Simulation summary

Compound & System & Method & Remark & Distance from Zn to its nearest atom [Å] \\
\hline
Zn interstitial in a-MgSiO$_{3}$ & charge state 0, averaged over the lowest-energy site in each cell & r²SCAN & this method missed its lab check; a learned potential made the glass & 2.22 \\